Simulation summary

r²SCAN run on La2Ni4GeSi3 (P-4m2) finished: elastic constant (C11) = 224 GPa, elastic constant (C12) = 59.0 GPa, elastic constant (C13) = 103 GPa, elastic constant (C33) = 178 GPa, elastic constant (C44) = 80.9 GPa, elastic constant (C66) = 40.9 GPa
r²SCAN run on ScCu5Al2 (P4/mmm) finished: formation energy = -0.2 eV/atom
r²SCAN run on TiMo7 (R-3m) finished: states at the Fermi level = 0.48 per eV per atom
r2SCAN+rVV10 shifted to the HSE06 gap run on K5NaI6 (C2/m) finished: onset of direct absorption at 1 per μm = 4.94 eV, calculated onset above band gap = 0.02 eV, onset of direct absorption at 10 per μm = 5.75 eV, direct absorption at 589 nm = 0.00 per μm, efficiency of an ideal solar cell 0.5 μm thick by direct absorption = 0.0 %
r2SCAN+rVV10 run on TaTe5 (Cmcm) finished: calculated band gap = 0.0 eV
r²SCAN run on Zr3Nb2Sn3 (P63/mcm) finished: field gradient Vzz (Zr) = -3.52 ×10²¹ V/m², field gradient's asymmetry (Zr) = 0.73, quadrupole coupling size (Zr) = 15.0 MHz, highest NQR line (Zr) = 4.15 MHz, field gradient Vzz (Nb) = -6.77 ×10²¹ V/m², field gradient's asymmetry (Nb) = 0.00
r2SCAN shifted to the HSE06 gap run on Sc2SeS2 (Immm) finished: refractive index at long wavelengths = 2.66, electronic permittivity = 7.09, refractive index at 589 nm = 2.96, birefringence at long wavelengths = 0.183, birefringence at 589 nm = 0.277, onset of direct absorption at 1 per μm = 2.60 eV
r2SCAN+U run on Mg3Ti4(PO4)6 (P-1) finished: electrons per atom (filled shells, Ti 3d) = 2.1, band centre from the valence band top (filled shells, Ti 3d) = -3.34 eV, electrons per atom (filled shells, P 3p) = 1.0, band centre from the valence band top (filled shells, P 3p) = -7.53 eV, electrons per atom (filled shells, O 2p) = 5.1, band centre from the valence band top (filled shells, O 2p) = -5.23 eV
r2SCAN+rVV10 run on Tl2CeU2S6 (C2/m) finished: states at Fermi level with spin-orbit coupling = 0.36 per eV per atom
r²SCAN run on Ni2Pt2GeSi (P4mm) finished: states at Fermi level with spin-orbit coupling = 0.12 per eV per atom
r2SCAN+U run on CrTi3Sb2(PO4)6 (P1) finished: energy above hull = 89 meV/atom, density = 3.57 g/cm³, formation energy with spin-orbit coupling = -2.487 eV/atom
r²SCAN run on YScIr2Ge4 (Immm) finished: wavelength (dip in reflectance) = 680 nm, reflectance (dip in reflectance) = 41 %
r2SCAN+U run on KCeF4 (Pnma) finished: other spins edge below the valence band top = 4.23 eV, other spins edge above the conduction band bottom = 0.87 eV
r2SCAN+rVV10 run on MgMnGa4Se8 (C2) finished: magnetic moment = 0.0 μB/atom
HSE06 run on Sr2RuN2 (C2/m) finished: sizes of the largest moments within atomic spheres (Ru) = 0.85 μB, sizes of the largest moments within atomic spheres (N) = 0.21 μB
r²SCAN run on Ca3La3Au4 (Amm2) finished: shear modulus = 11.6 GPa, Young's modulus = 32.3 GPa, Poisson ratio = 0.40, density = 7.69 g/cm³, hydrostatic bulk modulus = 51.7 GPa, universal anisotropy index = 1.7
r2SCAN+rVV10 run on BaSn3S6 (P21/m) finished: electron density of states mass = 0.89 m_e, effective density of conduction states at 300 K = 2.1e+19 per cm³, distance to the next conduction band = 0.17 eV, hole mass = 2.4 m_e, hole density of states mass = 5.2 m_e, effective density of valence states at 300 K = 3e+20 per cm³
r²SCAN run on MnRu2As (Fm-3m) finished: unscreened plasma energy of free electrons = 4.29 eV, lowest plasmon = 20.71 eV, sunlight absorbed by an opaque piece = 47 %, daylight through a 10 nm film = 20 %, mean interband ε2 from 800 to 2500 nm = 22
r2SCAN+U run on MnPt3O6 (Cmmm) finished: nearest neighbours (Pt–O) = 1.98 Å, nearest neighbours (Mn–O) = 2.22 Å
r2SCAN+U+rVV10 shifted to the HSE06 gap run on CoMnBr4 (C2/m) finished: refractive index at long wavelengths = 1.98, electronic permittivity = 3.91, refractive index at 589 nm = 2.03, birefringence at long wavelengths = 0.051, birefringence at 589 nm = 0.055, Abbe number = 27
r²SCAN run on BaZn2P2 (P-3m1) finished: electrons per atom (filled shells, Ba 5p) = 6.0, band centre from the valence band top (filled shells, Ba 5p) = -13.40 eV, electrons per atom (filled shells, Zn 3d) = 10, band centre from the valence band top (filled shells, Zn 3d) = -7.08 eV, electrons per atom (filled shells, P 3p) = 4.8, band centre from the valence band top (filled shells, P 3p) = -2.48 eV
r2SCAN+rVV10 run on ScPaTe4 (C2/m) finished: electron mass (along b) = 4.4 m_e, electron mass (at 4° from c) = 18 m_e
r2SCAN+U run on SrMnF4 (I41/a) finished: gap slope with pressure = 53.9 meV/GPa, calculated gap slope with log volume = -2.86 eV, calculated least direct gap slope with log volume = -3.57 eV, log moment slope with log volume = 0.06, hydrostatic bulk modulus = 53.0 GPa
r²SCAN run on Sr2PdZn3Ga4 (P-4m2) finished: interband ε2 (3 eV) = 9.3, interband ε2 (5 eV) = 5.6